Within rev-vdW-DF2, GaBAsP [R3m] (+0.75% axial strain in the [11̄00] direction) is found to have an E(ε) − E(0) of 0.510 meV/atom and a stress along the uniaxial loading direction (positive for tension) of 1.294 GPa. NbCrN₂ [P4/mmm] (+3% axial strain in the [100] direction) was studied in PET-OMat-S (machine-learned potential), where its E(ε) − E(0) equals 6.791 meV/atom and its stress along the uniaxial loading direction (positive for tension) equals 6.668 GPa. zinc metastannate [R32] (biaxially strained by -3.6% in the (0001) plane) was studied in SevenNet-l3i5 (machine-learned potential), where its E(ε) − E(0) equals 29.73 meV/atom and its average in-plane stress (σxx + σyy)/2 (tensile > 0) equals -11.49 GPa. wurtzite InSb [P63mc] (-1% biaxial strain in the (10-10) plane) was studied in PET-MAD-S 1.6 (machine-learned potential), where its E(ε) − E(0) equals 1.602 meV/atom and its average in-plane stress (σxx + σyy)/2 (tensile > 0) equals -0.781 GPa. PtNiSi₂ [Pmn2₁] (biaxially strained by -1.6% in the (100) plane) was studied in MACE-MPA-0 (machine-learned potential), where its E(ε) − E(0) equals 4.014 meV/atom and its average in-plane stress (σxx + σyy)/2 (tensile > 0) equals -2.922 GPa. Within vdW-DF-cx, MgCd4Se5 [I-4m2] (+2% uniaxial strain along [110]) is found to have an E(ε) − E(0) of 0.737 meV/atom and a stress along the uniaxial loading direction (positive for tension) of 0.472 GPa. Sn₆SiO₈ [P6₃mc] (biaxially strained by -2.4% in the (0001) plane) was studied in SevenNet-l3i5 (machine-learned potential), where its E(ε) − E(0) equals 5.094 meV/atom and its average in-plane stress (σxx + σyy)/2 (tensile > 0) equals -1.888 GPa. Within SevenNet-l3i5+D3(BJ) (machine-learned potential), GeSiO₄ [Cmmm] (biaxially strained by +3% in the (001) plane) is found to have an E(ε) − E(0) of 19.91 meV/atom and an average in-plane stress (σxx + σyy)/2 (tensile > 0) of 11.53 GPa. MgZnO₂ [R3̄m] (-1% axial strain in the [11̄00] direction) was studied in PET-OMAD-S (machine-learned potential), where its E(ε) − E(0) equals 0.744 meV/atom and its stress along the uniaxial loading direction (positive for tension) equals -2.539 GPa. Within PBE, OsGe [P2₁3] ((111) biaxial strain, ε∥ = +1.6%, ε⊥ = 0) is found to have an E(ε) − E(0) of 10.40 meV/atom and an average in-plane stress (σxx + σyy)/2 (tensile > 0) of 6.585 GPa. Rh5B4 [P63/mmc] (-1% uniaxial strain along [11-20]) was studied in MACE-MPA-0 (machine-learned potential), where its E(ε) − E(0) equals 0.537 meV/atom and its stress along the uniaxial loading direction (positive for tension) equals -1.555 GPa. SnGe₇Si₄ [P3m1] (biaxially strained by +2% in the (0001) plane) was studied in BLYP, where its E(ε) − E(0) equals 8.205 meV/atom and its average in-plane stress (σxx + σyy)/2 (tensile > 0) equals 2.498 GPa. Within PET-OMat-S (machine-learned potential), a free-standing 2D crystal of NbSn₂SSe₅ (biaxial in-plane strain ε = -2%) is found to have an E(ε) − E(0) of 6.774 meV/atom and an average in-plane stress (tensile positive) of -1.334 N/m. YScNb₂O₈ [P2] (biaxially strained by +0.75% in the (001) plane) was studied in PBEsol, where its E(ε) − E(0) equals 0.421 meV/atom and its average in-plane stress (σxx + σyy)/2 (tensile > 0) equals 1.140 GPa. Sn₂NF [Pmn2₁] (-1% axial strain in the [100] direction) was studied in rev-vdW-DF2, where its E(ε) − E(0) equals 0.537 meV/atom and its stress along the uniaxial loading direction (positive for tension) equals -0.739 GPa. Pb2ZrTiO6 [P4mm] (+1.6% uniaxial strain along [100], other dimensions held) was studied in PET-OMat-S (machine-learned potential), where its E(ε) − E(0) equals 2.488 meV/atom and its stress along the uniaxial loading direction (positive for tension) equals 3.411 GPa. LiScS2 [R-3m] (-2% biaxial strain in the (0001) plane) was studied in PBEsol, where its E(ε) − E(0) equals 7.114 meV/atom and its average in-plane stress (σxx + σyy)/2 (tensile > 0) equals -3.330 GPa. Within revTPSS, a free-standing 2D crystal of molybdenum trioxide (biaxial in-plane strain ε = +1.2%) is found to have an E(ε) − E(0) of 1.851 meV/atom and an average in-plane stress (tensile positive) of 1.677 N/m. tetragonal perovskite barium titanate ((001) biaxial strain, ε∥ = +1.5%, ε⊥ = 0) was studied in rigid-ion Morse (force field) (remark: doubtful), where its E(ε) − E(0) equals 6.132 meV/atom and its average in-plane stress (σxx + σyy)/2 (tensile > 0) equals 4.897 GPa. Within PBEsol, Hf4Co7Ge6 [Im-3m] (+2.4% biaxial strain in the (110) plane) is found to have an E(ε) − E(0) of 18.34 meV/atom and an average in-plane stress (σxx + σyy)/2 (tensile > 0) of 8.577 GPa. A sheet of SnPtTe4 (+2.4% biaxial strain in its plane) was studied in MACE-MPA-0 (machine-learned potential), where its E(ε) − E(0) equals 9.114 meV/atom and its average in-plane stress (tensile positive) equals 1.220 N/m. TaNbO₅ [Pmm2] (+2.25% shear deformation between [100] and [001]) was studied in PBEsol, where its E(ε) − E(0) equals 1.247 meV/atom and its shearing stress equals 1.288 GPa. Ti2Pt2GeSi [Pmn21] (+1% uniaxial strain along [010], other dimensions held) was studied in PBEsol, where its E(ε) − E(0) equals 1.157 meV/atom and its stress along the uniaxial loading direction (positive for tension) equals 2.686 GPa. K2SnO3 [Pnma] (+3% biaxial strain in the (100) plane) was studied in MACE-MPA-0 (machine-learned potential), where its E(ε) − E(0) equals 8.719 meV/atom and its average in-plane stress (σxx + σyy)/2 (tensile > 0) equals 2.340 GPa. Within PBEsol, Ba₂LaTaO₆ [R3̄] ((0001) biaxial strain, ε∥ = +2%, ε⊥ = 0) is found to have an E(ε) − E(0) of 11.63 meV/atom and an average in-plane stress (σxx + σyy)/2 (tensile > 0) of 5.741 GPa. Sn₂Sb₂Se₅ [Cm] (biaxially strained by +0.8% in the (001) plane) was studied in PET-OMat-S (machine-learned potential), where its E(ε) − E(0) equals 0.829 meV/atom and its average in-plane stress (σxx + σyy)/2 (tensile > 0) equals 0.572 GPa. Within LDA, SnPbSi₂Ge₄ [I4̄] (biaxially strained by +1% in the (001) plane) is found to have an E(ε) − E(0) of 1.782 meV/atom and an average in-plane stress (σxx + σyy)/2 (tensile > 0) of 1.173 GPa. Within PBEsol, Li3NbS4 [P-43m] (+1.5% biaxial strain in the (001) plane) is found to have an E(ε) − E(0) of 0.886 meV/atom and an average in-plane stress (σxx + σyy)/2 (tensile > 0) of 0.462 GPa. Within LDA, In2AlAs2Sb [Imm2] (+2% uniaxial strain along [001], other dimensions held) is found to have an E(ε) − E(0) of 2.647 meV/atom and a stress along the uniaxial loading direction (positive for tension) of 1.575 GPa. MgAl₃ [Cmmm] (biaxially strained by -1.5% in the (001) plane) was studied in PBEsol (remark: doubtful), where its E(ε) − E(0) equals 3.334 meV/atom. Within PET-OMat-S (machine-learned potential), Li₂SnN₂ [P3̄m1] (+1% axial strain in the [0001] direction) is found to have an E(ε) − E(0) of 0.475 meV/atom and a stress along the uniaxial loading direction (positive for tension) of 1.492 GPa. Within PET-OMAD-S (machine-learned potential), TaMo₂B₆ [P6/mmm] (+1.5% shear deformation between [112̄0] and [11̄00]) is found to have an E(ε) − E(0) of 1.339 meV/atom and a shearing stress of 3.283 GPa.